DFT results

V5P3 in P63/mcm, neutral P-on-V antisite (8-fold site), 32-atom cell | DFT (LDA) | average DOS within approximately ±0.4 eV of the Fermi level: 0.882 states/eV per atom
Zr4NS in #109, (110)-oriented surface, 8.4 Å film | HISS | average DOS within approximately ±0.2 eV of the Fermi level: 0.656 states/eV per atom